Calculated properties

| Compound | Symmetry | System | Theory | Result |
|---|---|---|---|---|
| orthorhombic ZrCoSi | Pnma | (010) biaxial strain, ε = +2.4% | r²SCAN+rVV10 | average DOS within approximately ±0.4 eV of the Fermi level 0.672 states/eV per atom; strain energy per atom 15.89 meV atom⁻¹; average in-plane normal stress (+ tensile, − compressive) 6.973 GPa |
| hexagonal NbMo3S2Se6 | P-6m2 | - | LDA | average DOS within approximately ±0.4 eV of the Fermi level 0.211 states/eV per atom |